First-principles data

Crystal & Symmetry & Case & Method & Average outward movement of the atoms coordinating the defect site [angstrom] & max. displacement of host atoms [angstrom] \\
\hline
SnCdSeTe & R3m & neutral Se vacancy, 28-atom cell & DFT-r2SCAN & -0.157 & 0.567 \\
Al3PAs2 & P3m1 & neutral arsenic-on-phosphorus antisite, 24-atom host supercell & DFT-PBEsol & 0.056 & 0.070 \\